Computed values

Compound, Space group, System, Theory, Remark, Result
CuMg2V2O8, P21/c, -, r²SCAN, -, formation energy -2.46 eV per atom
C₁₄H₁₄Cl₂N₄Zn, "P2₁, monoclinic", "F incorporated on the Cl sublattice (F_{Cl}), Wyckoff 2a, (x, y, z) = (0.08, 0.18, 0.37), μ_i fixed by the compound's decomposition products", r2SCAN+rVV10 with HSE06 band edges, -, formation energy ΔE_f with the Fermi level at the center of the bandgap 0.28 eV
barium magnesium oxide (BaMgO₂), "P4/nmm, tetragonal", Mn incorporated on the Mg sublattice (Mn_{Mg}), HSE06, -, (+1/+2) level relative to the valence band maximum 1.06 eV; (+1/+2) level's depth below the conduction band minimum 3.13 eV; (0/+1) level relative to the valence band maximum 2.64 eV; (0/+1) level's depth below the conduction band minimum 1.55 eV
L10 FePt, -, dilute Si dopant, r²SCAN, it replaces Fe; with a chemical potential of -0.43 eV for the replaced atom, ΔH_sol (elemental solute reference) -1.26 eV
sodium titanium chloride (Na₂TiCl₄), "Pbam, orthorhombic", "(010) face, Cl termination above Na", r2SCAN+U, -, directionally averaged tensile surface stress -0.1 N/m
SiSeS, "P2₁/c, monoclinic", "N incorporated on the S sublattice (N_{S}), Δμ at the growth limit of lowest defect ΔH_f", r2SCAN+rVV10 with HSE06 band edges, -, defect formation energy of the +1 charge state for E_F at the valence band edge 3.78 eV; defect formation energy of the 0 charge state for E_F at the valence band edge 3.06 eV; defect formation energy of the -1 charge state for E_F at the valence band edge 4.10 eV
AgCuAl2O4, P-6m2, "Mg on Al's site, in the growth that favours it most", r2SCAN with HSE06 band edges, further charges may be stable, formation energy ΔE_f with the Fermi level at the center of the bandgap 0.13 eV
aluminum nitride (AlN), -, Li–O defect pair (Li_{Al}–O_{N}), r²SCAN, -, (0/+1) level relative to the valence band maximum 0.09 eV; (-1/0) level relative to the valence band maximum 0.78 eV